When the band of the scissor of CH2 bonded to two C (mixed with the antisymmetric deformation of CH3 bonded to C; one mode per cell) at the reacting site after the step O-H* + O-Si(nPr)Cl2* → (O)2Si(nPr)Cl* + HCl (earlier: Si(nPr)Cl3 binds at O-H and loses Cl as HCl) on amorphous SiO2 with 4.1 OH/nm² (1.5 nm² surface cell) is calculated with PBEsol (remark: not checked against measurements; one small patch, and a learned potential made the glass; the product may have lower forms; rough, from few k-points), the infrared intensity (per cell, summed over both in-plane directions) is 0.6 km/mol.

We ran PBEsol on the band of the antisymmetric W-F stretch of F bonded to W (the higher in wavenumber of 2 such; one mode per cell) at the reacting site before the step O-WF5* + H2O → O-WF4(OH)* + HF (earlier: WF6 binds at O-H and loses F as HF) on amorphous InGaZnO4 with 6.9 OH/nm² (1.2 nm² surface cell) (remark: not checked against measurements; one small patch, and a learned potential made the glass; less sure, as it couples to atoms that were held) and found that its infrared intensity (per cell, field normal to the surface) is 1.3 km/mol.

When the band of the bend of NH bonded to two Si (the higher in wavenumber of 2 such; one mode per cell) at the reacting site after the step Ru(dmbd)(CO)3 → Ru(dmbd)(CO)2* + CO (dmbd = 2,3-dimethylbutadiene) on β-Si3N4(0001) covered with NH2 (6.0 nm⁻²) and NH (6.0 nm⁻²) (1.5 nm² surface cell) is calculated with r²SCAN+rVV10 (remark: not checked against measurements; the product may have lower forms), the infrared intensity (per cell, field normal to the surface) is 10 km/mol.

We ran PBEsol on the band of the umbrella of CH3 bonded to N (2 modes per cell) at the reacting site after the step Si-H* + Mo(NtBu)2(NMe2)2 → Si-Mo(NtBu)2(NMe2)* + HNMe2 on Si(100)-(2×1), with one H on each dimer atom (1.2 nm² cell) (remark: not checked against measurements; the product may have lower forms; rough, from few k-points) and found that its infrared intensity (per cell, summed over both in-plane directions) is 9.3 km/mol.